{"compound": "Ca2N", "space_group": "R-3m", "method": "DFT (PBEsol)", "300 K nanowire resistivity for a square cross section 8 nm on a side [μΩ·cm]": 27.3}
{"compound": "Nb3Ga2", "space_group": "No. 127", "method": "DFT (PBEsol)", "300 K nanowire resistivity for a square cross section 8 nm on a side [μΩ·cm]": 23.1}
{"compound": "VCrAlB2", "space_group": "No. 63", "method": "DFT (PBEsol)", "300 K nanowire resistivity for a square cross section 8 nm on a side [μΩ·cm]": 22.5}
{"compound": "NbSiB", "space_group": "No. 63", "method": "DFT (PBEsol)", "300 K nanowire resistivity for a square cross section 8 nm on a side [μΩ·cm]": 23.4}
{"compound": "CuBe4Al", "space_group": "No. 216", "method": "DFT (PBEsol)", "300 K nanowire resistivity for a square cross section 8 nm on a side [μΩ·cm]": 29.2}
{"compound": "ZrNbC2", "space_group": "No. 129", "method": "DFT (PBEsol)", "300 K nanowire resistivity for a square cross section 8 nm on a side [μΩ·cm]": 31.2}
{"compound": "Ba5Nb2O9", "space_group": "I4/mmm", "method": "DFT (PBEsol)", "300 K nanowire resistivity for a square cross section 8 nm on a side [μΩ·cm]": 28.1}
{"compound": "DyCu2Si2", "space_group": "No. 139", "method": "DFT (PBEsol)", "300 K nanowire resistivity for a square cross section 8 nm on a side [μΩ·cm]": 25.6}
{"compound": "L12 ScAl3", "space_group": "No. 221", "method": "DFT (PBEsol)", "300 K nanowire resistivity for a square cross section 8 nm on a side [μΩ·cm]": 26.2}
{"compound": "YBeSi", "space_group": "P63/mmc", "method": "DFT (PBEsol)", "300 K nanowire resistivity for a square cross section 8 nm on a side [μΩ·cm]": 27.0}